DFT results

crystal; space group; theory; compression modulus [GPa]
La8Hf15FeIr16; P-4m2, No. 115; DFT-PBEsol; 141
PbY4Ti3O14; R-3m, No. 166; DFT-r2SCAN; 187
TlLaTe4; P4/nbm, No. 125; r2SCAN+rVV10; 34
Ba2Cu2S3; C2/m, No. 12; r2SCAN+rVV10; 50
Ca2Ga2Se5; P-3m1, No. 164; r2SCAN+rVV10; 37
NiSiO3 (nickel metasilicate); C2/c, No. 15; r2SCAN+U; 125
Cu2NiO2; C2/c; DFT-r2SCAN; 83
Cs2PtAs2; Cmcm, No. 63; DFT-r2SCAN; 19
Rh7B3; P63mc, No. 186; DFT-r2SCAN; 258
ordered Sn0.25Ge0.75O2; Immm, No. 71; DFT-r2SCAN; 234
Cs2TiW3O12; R-3m, No. 166; DFT-r2SCAN; 133
Zr3Sb; I-4, No. 82; r2SCAN+rVV10; 113
Ge3Te4; R-3m, No. 166; r2SCAN+D4; 36
Er5As4Se; Immm, No. 71; r2SCAN+rVV10; 90
CdZn2Se3; Cmc21, No. 36; r2SCAN+rVV10; 63
4H-BaRhO3; P63/mmc; DFT-r2SCAN; 123
Ge3As2P; C2/m, No. 12; r2SCAN+rVV10; 35
Sr3Zn4Ge4; Immm, No. 71; r2SCAN+rVV10; 60
AgIn; Pnma, No. 62; DFT-r2SCAN; 65
In2Te2Se; Cc, No. 9; r2SCAN+rVV10; 24
Hf4GeC2; Cmcm, No. 63; r2SCAN+rVV10; 186
UZrC2; R-3m, No. 166; DFT (LDA); 223
Nb2Te2Se; P21/m, No. 11; r2SCAN+rVV10; 72
Y15CrO16(O2)8; Cm, No. 8; DFT-r2SCAN; 157